TiCuAl4 (space group I4/mmm), Ge substituting for Al, 25% Ge by r2SCAN-L => DOS within ~0.4 eV of EF 0.493 states/eV per atom